Calculated properties

Task: estimate the LDA result for polar orthorhombic (Pca21) ZrO₂ with Sn on 6.25% of the cation sites ((001) thin film under -2% epitaxial strain, equal biaxial, one Zr₃₀Sn₂O₆₄ SQS supercell, single-domain, Cartesian 1 along the longest lattice vector of the polar cell, 3 along +P with fluorite as the zero of polarization) (remark: not checked against measurements).
Answer: stiffness matrix element C44 90 GPa, stiffness matrix element C55 100 GPa and stiffness matrix element C66 146 GPa

Task: estimate the LDA result for polar orthorhombic (Pca21) ZrO2 with Al on 6.25% of the cation sites and Cl on 3.12% of the anion sites (stress-free, one quasi-random Zr30Al2O62Cl2 cell, single domain, axis 1 the long one and 3 along the polarization as counted from fluorite) (remark: not checked against measurements).
Answer: stiffness matrix element C44 82 GPa, stiffness matrix element C55 71 GPa and stiffness matrix element C66 109 GPa

Q: What does r2SCAN give for polar o-ZrO₂ with 6.25% of the cations replaced by Nd and 1.56% of the O sites left vacant as compensation ((111) thin film under -2% epitaxial strain, equal biaxial, one Zr₃₀Nd₂O₆₃ SQS supercell, single-domain, Cartesian 1 along the longest lattice vector of the polar cell, 3 along +P with fluorite as the zero of polarization) (remark: not checked against measurements)?
A: The stiffness matrix element C44 is 77 GPa, the stiffness matrix element C55 is 69 GPa and the stiffness matrix element C66 is 103 GPa.

Task: estimate the HSE06 result for polar orthorhombic (Pca21) Hf0.75Zr0.25O2 with Ca on 6.25% of the cation sites and compensating vacancies on 3.12% of the O sites (stress-free, one quasi-random Hf23Zr7Ca2O62 cell, single domain, axis 1 the long one and 3 along the polarization as counted from fluorite) (remark: not checked against measurements).
Answer: stiffness matrix element C44 88 GPa, stiffness matrix element C55 74 GPa and stiffness matrix element C66 108 GPa